* amorphous multicomponent oxide with In, Ga and Zn cations in a mole ratio of 3:1:1, In atom (bonded to 5 O at 2.07 to 2.32 Å), defect-free, quenched sample 4: r²SCAN with semicore states (remark: such values missed their lab check, which had only other elements; a learned potential made the glass; the sign means little, as η is near 1) indium-115 quadrupolar coupling C_Q 218 MHz
* CH2OH dissociation into CH2 and OH on the Ni-terminated (100) surface of δ-Ni2Si (lattice axes b < a < c): harmonic transition-state theory on RPBE//rev-vdW-DF2 log10 of the rate constant of the forward reaction in s⁻¹ at 200 °C 7.8, log10 of the rate constant of the forward reaction in s⁻¹ at 300 °C 8.8, log10 of the rate constant of the forward reaction in s⁻¹ at 400 °C 9.5, lg(k_rev/s⁻¹) at 300 °C, site-normalised, unit coverages 2.3
* Si(111), with one OH on each top Si atom, band of the O-H stretch of OH bonded to Si (9 modes per cell), 1.2 nm² cell: rev-vdW-DF2 (remark: an idealized termination) ⟨d⟩ of the stretching bonds 0.976 Å
* wurtzite-type GaN with zinc substituted on 8.33% and hafnium on 8.33% of the cation sites, stress-free, one quasi-random Ga40Zn4Hf4N48 cell: LDA (remark: not checked against measurements) a lattice parameter 3.193 Å, lattice parameter c 5.155 Å
* reaction MoH(Cp)* → Mo(Cp)* + H* on Mo(321): harmonic transition-state theory on r²SCAN+rVV10//rev-vdW-DF2 (remark: the same calculation in rev-vdW-DF2 missed its lab check on barriers) log10 of the rate constant of the forward reaction in s⁻¹ at 200 °C 11.9, log10 of the rate constant of the forward reaction in s⁻¹ at 300 °C 12.2, log10 of the rate constant of the forward reaction in s⁻¹ at 400 °C 12.4, lg(k_rev/s⁻¹) at 300 °C, site-normalised, unit coverages 11.3
* the product complex of the gas-phase ligand exchange Ni(CH2CHCH2)Cp + SiH2Cl2 → NiHCp + SiHCl2CH2CHCH2, singlet: r²SCAN-D4//ωB97X-D3(BJ) (remark: not checked against measurements) H(298 K) − ΣH(free reactants, 298 K) -45.0 kJ/mol
* RuCp adsorbed on Ru(0001) precovered with 3.9 N per nm², 1.02 nm² cell: r²SCAN+rVV10//rev-vdW-DF2 (remark: the same calculation in rev-vdW-DF2 missed its lab check on clean surfaces; the search may have missed a lower arrangement of the layer) formation energy relative to Ru(s), CH4(g) and H2(g) 5.52 eV, change in adsorption energy relative to the clean surface (positive = weaker binding) 0.07 eV
* initially bare W(110), then modified (added H: 28.3 per nm²), recoil ejection of H from the surface, kick along the outward normal to the H atom, which has 1 H-W bond to the surface and is outermost, 0.85 nm² cell at 0 K, one trajectory after a recoil of 2.563 eV: r²SCAN molecular dynamics surface-normal KE of H (t = 2.6 fs) 1.63 eV, surface-normal KE of H (t = 6.39 fs) 0.56 eV, surface-normal KE of H (t = 12.83 fs) 0.22 eV, surface-normal KE of H (t = 22.17 fs) 0.13 eV, surface-normal KE of H (t = 31.54 fs) 0.10 eV
* SiHBr3 adsorbed on Si-terminated HfSi(210) (axes b < c < a): RPBE//rev-vdW-DF2 (remark: the same calculation in rev-vdW-DF2 missed its lab check; some starts fell apart, so it may be short-lived) Ead (negative = bound) -0.77 eV, ΔE_form with HBr, SiH4 and H2 gases as the energy reference -2.83 eV
* bixbyite In2O3 in Ia-3, Y on In's site, charge +1, spin 1/2, on the In site with 6 O at a mean 2.19 Å, about C2 symmetry, nucleus: O with 4 In at 2.11 to 2.25 Å, 2.9 Å from the atom with the most spin, mean of 2 alike: r²SCAN on HSE06 geometries ¹⁷O nuclear quadrupole coupling e²Qq/h -1.87 MHz, spin density integrated over the atom's Voronoi cell 0.035 electrons
* beta-N4Si3, Al-on-Si substitution (AlSi), charge 0, spin 1/2, about Cs symmetry, nucleus: Si with 4 N at 1.72 to 1.74 Å, 4.31 Å from the atom with the most spin, mean of 2 alike: PBEsol on HSE06 geometries spin density integrated over the atom's Voronoi cell -0.001 electrons
* pristine TiN(100), tetrakis(dimethylamido)molybdenum adsorbed on a full inhibitor layer of bis(dimethylamino)dimethylsilane (bound by SiMe2(NMe2)2 → SiC4H12N* + C2H6N*; 1.1 per nm²), 1.78 nm² cell: transition-state theory on rev-vdW-DF2//r²SCAN+rVV10 (remark: not checked against measurements; its electronic state is in doubt; with estimated vibrations) log10 of the molecular desorption rate constant in s⁻¹ at 150 °C 12.7
* indium zinc oxide (amorphous, 1 In per 1 Zn), O atom (bonded to 2 In and 2 Zn; 3.48 Å from the defect) at an O vacancy (charge +2; the missing O was bonded to 3 In and 1 Zn; nearest metals Zn at 2.1 Å, In at 2.2 Å, In at 2.5 Å, In at 2.7 Å and Zn at 3.4 Å): r²SCAN (remark: such values missed their lab check; a learned potential made the glass) ¹⁷O QCC (C_Q) -1.33 MHz, quadrupolar asymmetry 0.32
* rutile GeO2 in P42/mnm, P migration by the interstitial mechanism, path: the lowest for long-range travel, charge +3: GGA-PBEsol (remark: not checked against measurements) ΔP_min, lowest principal value of the transition-state elastic dipole tensor less the orientational average of the ground-state one (P > 0 for expansion) -9.9 eV, middle principal value of the elastic dipole difference between the transition state and the orientational average of the ground state, positive for expansion 1.2 eV, largest eigenvalue of ΔPij = Pij(saddle) − ⟨Pij(ground state)⟩ averaged over orientations (positive for lattice expansion) 9.7 eV
* hydroxylated (101) surface of α-cristobalite SiO2, 4.9 OH nm⁻², all single silanols, reaction O-SiH(NMe2)2* + H2O2 → O-Si(NMe2)2(OH)* + H2O (oxidant's insertion; following O-H* + SiH(NMe2)3 → O-SiH(NMe2)2* + HNMe2; the grafted Si is bonded to one O of the surface), 1.63 nm² cell: transition-state theory on ωB97M-V//r²SCAN+rVV10 with a CCSD(T) cluster correction (remark: not checked against measurements) log10 of the number of barrier crossings per second per free site from the gas at 1 Torr, 100 °C -6.4, log10 of the number of barrier crossings per second per free site from the gas at 1 Torr, 200 °C -4.7, log10 of the number of barrier crossings per second per free site from the gas at 1 Torr, 300 °C -3.5, log10 of the number of barrier crossings per second per free site from the gas at 1 Torr, 400 °C -2.7, log10 of the rate constant in s⁻¹ from the adsorbed state at 100 °C -4.1, log10 of the rate constant in s⁻¹ from the adsorbed state at 200 °C -0.4
* amorphous multicomponent oxide with In, Ga and Zn cations in a mole ratio of 1:3:2, O atom (neighbours Ga at 1.87 Å (which has 4 O), Ga at 1.92 Å (3 O), In at 2.09 Å (5 O); 2.3 Å from the defect) at an O vacancy (charge 0; the missing O was bonded to 1 In, 1 Ga and 1 Zn; nearest metals Ga at 1.4 Å, Zn at 1.6 Å, In at 2.4 Å, Ga at 3.1 Å and In at 3.4 Å), 1 eV broadening, energy scale calibrated to ZnO's measured peak: LAK with a full core hole on r²SCAN geometries (remark: such values missed their lab check; a learned potential made the glass) oxygen K-edge XAS onset (0.25 Mb cross-section threshold) 531.41 eV, spectral centroid Ec of the oxygen K-edge absorption in the range 528 to 548 eV 538.61 eV, position of the 1st of 3 absorption peaks at the O K edge 534.5 eV, O K-edge absorption peak energy (2nd of 3 peaks) 539.2 eV, energy position of peak 3 of 3 in the O K-edge absorption spectrum 546.3 eV